| Compound | System | Theory | Remark | Result |
|---|---|---|---|---|
| InAs(110) (clean surface) | surface As atom (bonded to 3 In, and to Al of the adsorbate; 0.2 Å below the adsorbate-free surface's top heavy atom; one of 2 alike) beside the adsorbed product of the step AlMe3 → AlMe2* + Me*, surface coverage 0.64 nm⁻² | r2SCAN ΔSCF on r2SCAN+rVV10 geometries | its lab check passed, but had no case like this; its calibration, in a metal, may not carry over; the product may have lower forms | core-level As 3d5/2 binding energy (from the vacuum level of the adsorbate-free surface, calibrated to one measured line) 45.31 eV |
| In0.5Ga0.5As(110) (clean surface) | surface As atom (bonded to 2 In, and to O of the adsorbate; 0.2 Å above the adsorbate-free surface's top heavy atom) beside adsorbed atomic O, surface coverage 0.69 nm⁻² | HSE06 ΔSCF on r2SCAN+rVV10 geometries | its lab check passed, but had no case like this; the alloy is an ordered stand-in; its calibration, in a metal, may not carry over; a bond of the surface opens | core-level As 3d5/2 binding energy (from the vacuum level of the adsorbate-free surface, calibrated to one measured line) 46.15 eV |
| GaAs(100)-(2×2), ending in As dimers with one H each | surface As atom (bonded to 2 Ga and As; 0.2 Å below the adsorbate-free surface's top heavy atom) beside reacted SiMe3(NMe2) (turned into C5H16NSi (with H from the slab, with no bond to the surface)), surface coverage 0.78 nm⁻² | r2SCAN ΔSCF on r2SCAN+rVV10 geometries | its lab check passed, but had no case like this; its calibration, in a metal, may not carry over; other products may be lower | core-level As 3d5/2 binding energy (from the vacuum level of the adsorbate-free surface, calibrated to one measured line) 45.26 eV |
| bare Pt(111) | As atom (bonded to 3 H, and to Pt of the surface) of intact adsorbed AsH3, coverage 0.94 per nm² | RPBE ΔSCF on r2SCAN+rVV10 geometries | its lab check passed, but had no case like this; its calibration, in a metal, may not carry over; at best metastable, as a reacted form is lower | core-level As 3d5/2 binding energy (from the Fermi level, calibrated to one measured line) 42.58 eV |
| bare (-111) surface of monoclinic ZrO2 | As atom (bonded to 3 H, and to Zr of the surface) of intact adsorbed AsH3, surface coverage 0.75 nm⁻² | HSE06 ΔSCF on r2SCAN+rVV10 geometries | its lab check passed, but had no case like this; its calibration, in a metal, may not carry over | core-level As 3d5/2 binding energy (from the vacuum level of the adsorbate-free surface, calibrated to one measured line) 48.47 eV |